Computed values

We ran HSE06 at r2SCAN's lattice on C on O's site next to Ti on Hf's site in monoclinic HfO2 (space group P21/c) (charge +2, at a 3-fold site of O, C1 symmetry) and found that its mean separation of the defect's carbon atom from 2 neighbouring oxygen atoms is 1.458 Å.

When a complex of an Al-for-Zr substitution and a C-for-O substitution in monoclinic zirconia (charge state +3, 3-fold coordinated O site, C1 symmetry) is calculated with r2SCAN meta-GGA, the mean separation of the defect's carbon atom from 2 neighbouring oxygen atoms is 1.288 Å, the mean separation of the defect's aluminum atom from 2 neighbouring oxygen atoms is 1.841 Å and the net spin magnetic moment is 0 Bohr magnetons.

When C on O's site next to Zn on In's site in bixbyite In2O3 (space group Ia-3) (charge +3, C1 symmetry) is calculated with RPBE at r2SCAN's lattice, the mean separation of the defect's carbon atom from 2 neighbouring oxygen atoms is 1.291 Å.